First-principles data

compound & space group & theory & result \\
\hline
CsPbRhCl6 & P312 & hybrid DFT (HSE06) & computed smallest direct gap 3.05 eV; computed energy gap including spin-orbit interaction 2.95 eV; computed minimum vertical band gap in the presence of SOC 2.96 eV \\
Cs4Au2BiSb & Amm2 & r2SCAN+rVV10 & hole mass along the b-axis 0.96 m₀; a-axis hole mass mh,a 3.0 m₀; m*h,∥c 3.1 m₀ \\